Simulation summary

PW6B95-D3(BJ)//ωB97X-D3(BJ) run on reactant-side complex (gas-phase ligand exchange, SiH₂I₂ + AlI₃ → SiHI₃ + AlHI₂), singlet state (remark: not checked against measurements) finished: enthalpy at 298 K with respect to the infinitely separated reactants = -48.2 kJ mol⁻¹
PBE0-D3(BJ)//ωB97X-D3(BJ) run on product complex for the gas-phase protonolysis reaction ReF₆ + H₂O₂ → Re(OOH)F₅ + HF, 2S+1 = 2 (remark: not checked against measurements; strong spin-orbit coupling is left out) finished: enthalpy at 298 K with respect to the infinitely separated reactants = -65.9 kJ mol⁻¹
ωB97M-V//ωB97X-D3(BJ) run on reactant complex of the gas-phase protolysis MoO2(acac)2 + HN(CH3)2 → MoO2(N(CH3)2)(acac) + Hacac, singlet; Hacac: acetylacetone (enol), acac: acetylacetonate (remark: not checked against measurements) finished: enthalpy at 298 K with respect to the infinitely separated reactants = -32.3 kJ mol⁻¹
PBE0-D3(BJ)//ωB97X-D3(BJ) run on reactant adduct in the vapor-phase protolysis step AlF₂I + HI → AlFI₂ + HF, singlet state (remark: not checked against measurements) finished: enthalpy at 298 K with respect to the infinitely separated reactants = -40.2 kJ mol⁻¹
PW6B95-D3(BJ)//ωB97X-D3(BJ) run on the product complex of the gas-phase ligand exchange Hf(CH3)Cl3 + Al(CH3)3 → Hf(CH3)2Cl2 + Al(CH3)2Cl, singlet (remark: not checked against measurements) finished: enthalpy at 298 K with respect to the infinitely separated reactants = -68.3 kJ mol⁻¹
PBE0-D3(BJ)//ωB97X-D3(BJ) run on pre-reactive complex of the abstraction RuH₂(PF₃)₄ + CH₃ → RuH(PF₃)₄ + CH₄ in the gas phase, 2S+1 = 2 (remark: not checked against measurements) finished: enthalpy at 298 K with respect to the infinitely separated reactants = -4.3 kJ mol⁻¹
r²SCAN-D4//ωB97X-D3(BJ) run on reactant-side complex (gas-phase ligand exchange, TaH₃(CH₃O)₂ + AlH₃ → TaH₄(CH₃O) + AlH₂(CH₃O)), singlet state (remark: not checked against measurements) finished: enthalpy at 298 K with respect to the infinitely separated reactants = -172.9 kJ mol⁻¹
PBE0-D3(BJ)//ωB97X-D3(BJ) run on reactant complex of the gas-phase protolysis Ta((CH3)3CN)(N(CH3)2)3 + CH3CH(CH3)OH → Ta(CH3CH(CH3)O)((CH3)3CN)(N(CH3)2)2 + HN(CH3)2, singlet state (remark: not checked against measurements) finished: enthalpy at 298 K with respect to the infinitely separated reactants = -32.8 kJ mol⁻¹
PBE0-D3(BJ)//ωB97X-D3(BJ) run on the product complex of the gas-phase ligand exchange SiHCl(CH3)2 + Al(CH3)3 → SiH(CH3)3 + Al(CH3)2Cl, singlet (remark: not checked against measurements) finished: enthalpy at 298 K with respect to the infinitely separated reactants = -109.0 kJ mol⁻¹
PW6B95-D3(BJ)//ωB97X-D3(BJ) run on an intermediate of the gas-phase ligand exchange ZrCl4 + Al(N(CH3)2)3 → Zr(N(CH3)2)Cl3 + Al(N(CH3)2)2Cl, singlet, with both the old and the new bonds (remark: not checked against measurements) finished: enthalpy at 298 K with respect to the infinitely separated reactants = -195.2 kJ mol⁻¹
r²SCAN-D4//ωB97X-D3(BJ) run on product complex of the gas-phase ligand exchange AlHF2 + AlH3 → AlH2F + AlH2F, singlet state (remark: not checked against measurements) finished: enthalpy at 298 K with respect to the infinitely separated reactants = -190.0 kJ mol⁻¹
PW6B95-D3(BJ)//ωB97X-D3(BJ) run on reactant complex of the gas-phase oxidative addition Rh(EtCp)(CO) + HBr → RhH(EtCp)Br(CO), singlet state (remark: not checked against measurements) finished: enthalpy at 298 K with respect to the infinitely separated reactants = -70.6 kJ mol⁻¹